First-principles data

Within PBEsol, one adsorbed Rh atom at an A-type step (square microfacet) of Rh(111) with an alternating Rh–Bi step edge (remark: the same calculation in r2SCAN+rVV10 missed its lab check on barriers; the adatom is metastable, as it's lower once it enters or rearranges the surface; the added element's arrangement is assumed) is found to have an upper-terrace diffusion barrier (hopping) of 0.127 eV, a step-edge diffusion barrier (hopping along the step's foot) of 0.661 eV, an E_hop for descent over the step (from the upper edge) of 1.278 eV, an ESB for a descending hop (descent transition state relative to terrace transition state) of 1.260 eV, an Eex for descent of the step (from the upper edge) of 0.261 eV and an Ehrlich-Schwoebel (ES) barrier, exchange mechanism, as descent saddle minus terrace saddle of 0.243 eV.